formula & symmetry & case & method & average volume per atom [Å³/atom] \\
\hline
trigonal AlGa3Se2S2 & P3m1 & - & r2SCAN+D3(BJ) & 23 \\
hexagonal ScYCSe & P63mc & - & DFT-PBEsol & 18 \\
rhombohedral In4Ga3As4Sb3 & R3m & -1% biaxial strain in the (0001) plane & DFT-PBEsol & 28 \\
Mg6Pd8BiAs & P2/m & - & DFT-PBEsol & 16 \\